Calculated properties

crystal, symmetry, system, method, remark, result
Ga5 In1 Sr2 Zn2, No. 5, -, DFT (LDA), -, "near-Fermi-level density of states (DOS, window half-width ≈ 0.4 eV) 0.329 states/eV per atom"
Co3 Ga2 La1, No. 191, -, DFT-PBEsol, -, "near-Fermi-level density of states (DOS, window half-width ≈ 0.4 eV) 1.073 states/eV per atom; spin polarisation near the Fermi level -15.68 %; largest on-site spin moment 0.347 Bohr magnetons"
B2 Cr1 Mg2 Rh5, No. 127, "C_B defect, 1/8 substitution", r²SCAN+rVV10, not the ground state, "near-Fermi-level density of states (DOS, window half-width ≈ 0.4 eV) 0.457 states/eV per atom; spin polarisation near the Fermi level 39.98 %; M_tot per cell 10.51 Bohr magnetons; largest on-site spin moment 2.840 Bohr magnetons"
Si2C, Cm, -, HISS, -, "near-Fermi-level density of states (DOS, window half-width ≈ 0.4 eV) 0.086 states/eV per atom"
Ge1 Pd4, No. 65, "H_i^× defect, cell size N_atoms = 30", DFT-HSE06, -, "near-Fermi-level density of states (DOS, window half-width ≈ 0.4 eV) 0.300 states/eV per atom"
Ta16CaPd15, I4mm, -, DFT-r2SCAN, -, "near-Fermi-level density of states (DOS, window half-width ≈ 0.4 eV) 0.691 states/eV per atom"
Al6 Pt1 Sr1, No. 123, "Pt_Al^× defect (5-fold site), cell size N_atoms = 32", v2-sregTM, -, "near-Fermi-level density of states (DOS, window half-width ≈ 0.4 eV) 0.325 states/eV per atom"
Ga1 Mg4 Rh1, No. 140, "V_Rh^× defect, cell size N_atoms = 24", DFT-PBEsol, -, "near-Fermi-level density of states (DOS, window half-width ≈ 0.4 eV) 0.400 states/eV per atom"